amorphous HfO2 with 6.7 OH per nm², MoO2Cl2 adsorbed on a full inhibitor layer of butylphosphonic acid (bound by BuPO3H2 + OH* → PC4H10O3* + H2O; 3.3 per nm²), less one molecule per cell,, 1.19 nm² cell
functional: rev-vdW-DF2//r²SCAN+rVV10
remark: not checked against measurements; one patch of a glass that a learned potential made
molecular E$_{ads}$, negative for exothermic adsorption: -0.83 eV